Computed values

Crystal & System & Method & Remark & Ruthenium-fluorine distance in the transition-state geometry, for the bond that forms [Å] & Ru–F separation at the saddle point (shortest of 3 bonds broken in the reaction) [Å] & Ru–F separation at the saddle point (longest of 3 bonds broken in the reaction) [Å] & Lower bound on the imaginary frequency of the transition state [cm^-1] \\
\hline
Ru(0001) with 1.0×10¹⁴ F/cm² on its terrace & etch step *Ru + *F → RuF(g) (the Ru is an adatom, and takes F from the terrace), 1.01 nm² cell & r²SCAN+rVV10 & the saddle may be that of another motion & 3.54 & 1.97 & 3.07 & 68 \\